DFT results

MnP-type PtGe was studied in DFT (PBEsol), where its density of states within about 0.2 eV of the Fermi level equals 0.258 states/eV per atom. AuCuSn2 (P-3m1) was studied in PET-OMat-S (machine-learned potential) (remark: without LO-TO splitting), where its highest zone-center phonon equals 201 cm⁻¹.